{"compound": "second intermediate in the aqueous cleavage of the Si-N bond of SiF3-NHSiH3 (a cluster model of silicon nitride) by acid hydrolysis with H3O⁺", "system": "1 further explicit water, etchant at 1 mol/L, associative path; at this point: adduct", "method": "B3LYP-D4/C-PCM", "Si–N(leaving group) distance [angstrom]": 1.945, "length of the new Si-O bond [angstrom]": 1.675, "angle subtended at the central atom by the added group and the leaving group [degrees]": 88}
{"compound": "third intermediate in the aqueous cleavage of the Si-N bond of Si(OH)3-NHSiH3 (a cluster model of silicon nitride) by F⁻", "system": "2 further explicit waters, etchant at 1 mol/L, associative path; at this point: adduct", "method": "B3LYP-D4/C-PCM", "Si–N(leaving group) distance [angstrom]": 2.098, "length of the new Si-F bond [angstrom]": 1.729, "angle subtended at the central atom by the added group and the leaving group [degrees]": 171}
{"compound": "third intermediate in breaking the Si-N bond of the SiCN model cluster Si(CH3)2(NH2)-NHSiH3 with H2F3⁻ ions in water", "system": "3 further explicit waters, etchant at 1 mol/L, associative path; at this point: adduct", "method": "B3LYP-D4/C-PCM", "Si–N(leaving group) distance [angstrom]": 2.140}
{"compound": "reaction of gaseous Si(CH3)3(N(CH3)2) with GeH4 to give SiH(CH3)3 and GeH3N(CH3)2", "method": "ωB97X-D3(BJ)", "first reactant's reacting Si–N bond length [angstrom]": 1.74, "Mayer bond order of the first reactant's reacting silicon–nitrogen bond": 1.07, "Hirshfeld atomic charge on silicon in reactant 1 [e]": 0.41, "Ge–H interatomic distance for the bond undergoing reaction in the second reactant [angstrom]": 1.53, "second-reactant Mayer bond order for the Ge–H bond that undergoes reaction": 0.96, "Ge Hirshfeld charge (reactant 2) [e]": 0.24}
{"compound": "third saddle point along the aqueous acidic hydrolysis path of the Si-N bond of SiF3-N(SiH3)2 (cluster model for silicon nitride) with H3O⁺", "system": "1 further explicit water, etchant at 1 mol/L, associative path; at this point: Si-N breaks and H transfer", "method": "B3LYP-D4/C-PCM", "Si–N(leaving group) distance [angstrom]": 2.587, "magnitude of the imaginary vibrational frequency [cm^-1]": 118}
{"compound": "product complex of the gas-phase ligand exchange Ta((CH3)3CN)(N(CH3)2)3 + SiH(CH3)3 → TaH((CH3)3CN)(N(CH3)2)2 + Si(CH3)3(N(CH3)2)", "system": "spin singlet", "method": "ωB97X-D3(BJ)", "d(Si–N) for the bond formed by the reaction [angstrom]": 1.81, "Si-N MBO (bond formed on reaction)": 0.83}
{"compound": "first intermediate of Si-N bond cleavage by H2F3⁻ in the silicon nitride cluster model Si(NHSiH3)F2-NHSiH3 in aqueous solution", "system": "3 further explicit waters, etchant at 1 mol/L, associative path; at this point: adduct", "method": "B3LYP-D4/C-PCM", "Si–N(leaving group) distance [angstrom]": 1.744}
{"compound": "gas-phase ligand exchange Ru(Me-amd)2(CO)2 + SiH(CH3)3 → RuH(Me-amd)(CO)2 + Si(CH3)3(N(C(CH3)(NCH3))(CH3))", "system": "Me-amd: N,N'-dimethylacetamidinate", "method": "ωB97X-D3(BJ)", "interatomic distance R(Si-N) of the newly created bond in the second product [angstrom]": 1.78, "BO_Mayer(Si–N) of the new bond in product 2": 1.06, "Hirshfeld charge of the silicon atom in the second product [e]": 0.42}
{"compound": "the first transition state in the aqueous cleavage of the Si-N bond of Si(OH)3-NH2 (a cluster model of silicon nitride) by HF2⁻", "system": "4 further explicit waters, etchant at 1 mol/L, associative path; at this point: Si-F forms", "method": "B3LYP-D4/C-PCM", "Si–N(leaving group) distance [angstrom]": 1.879, "magnitude of the imaginary vibrational frequency [cm^-1]": 126, "interatomic distance r(Si-F) for the developing bond [angstrom]": 2.413, "angle of the bond being formed to the leaving-group bond [degrees]": 176}
{"compound": "sixth intermediate in the aqueous cleavage of the Si-N bond of SiF3-NHSi(OH)3 (a cluster model of silicon nitride) by water (helped by H3PO4)", "system": "3 further explicit waters, etchant at 1 mol/L, associative path; at this point: adduct", "method": "B3LYP-D4/C-PCM", "Si–N(leaving group) distance [angstrom]": 2.008, "length of the new Si-O bond [angstrom]": 1.636, "angle subtended at the central atom by the added group and the leaving group [degrees]": 93}
{"compound": "third transition state in the aqueous cleavage of the Si-N bond of Si(OH)2F-NHSiH3 (a cluster model of silicon nitride) by OH⁻ with N(CH3)4⁺", "system": "3 further explicit waters, etchant at 1 mol/L, its parts already together, associative path; at this point: H transfer", "method": "B3LYP-D4/C-PCM", "Si–N(leaving group) distance [angstrom]": 2.051, "magnitude of the imaginary vibrational frequency [cm^-1]": 707}
{"compound": "second TS of Si-N bond scission by the HF2⁻ ion in aqueous solution (SiF3-N(SiH3)2 cluster model of silicon nitride)", "system": "1 further explicit water, etchant at 1 mol/L, associative path; at this point: Si-O forms and 2 H transfers", "method": "B3LYP-D4/C-PCM", "Si–N(leaving group) distance [angstrom]": 1.810, "magnitude of the imaginary vibrational frequency [cm^-1]": 86, "interatomic distance r(Si-O) for the developing bond [angstrom]": 2.903, "angle of the bond being formed to the leaving-group bond [degrees]": 83}